DFT results

Within r2SCAN+rVV10, HfI4 adsorbed on a full inhibitor layer of butanal (bound by butanal → C4H8O*; 0.9 per nm²) on a-Si3N4 with an areal density of 4.3 per nm² for NH2 and 4.3 per nm² for NH (A = 1.16 nm² per cell) (remark: one patch of a glass that a learned potential made; the slab has a lower form) is found to have a shortest distance from the molecule's Hf to the surface's N of 2.30 Å, a height of the precursor's Hf above the undisturbed layer's top heavy atom of -2.7 Å and a net Bader charge of the adsorbed molecule of -0.04 e.